Formula; System; Functional; Remark; Result
Si→Sn substitution at the NiSi2(110)/Si(110) junction interface; 1.59 × 10¹⁴ atoms per square centimeter; HSE06; "an idealized interface; the same calculation in r2SCAN failed its lab check"; "energy on the substitutional site in the interior of Si relative to the main interface site 0.21 eV; energy for Si-site substitution in the third atomic layer of Si with respect to the main interfacial site 0.19 eV; energy on the substitutional site in the first atomic layer of Si relative to the main interface site 0.00 eV; ΔE vs. main interface site (Si site, NiSi2 atomic layer 1) 0.07 eV; energy change on moving the impurity from the main interface site to the Si site in the bulk of NiSi2 0.74 eV"
Ti3Cu4 contact on AlP(110); -; r²SCAN with HSE06 band edges; this method failed its lab check; "n-type SBH 0.38 eV; p-type SBH 1.87 eV"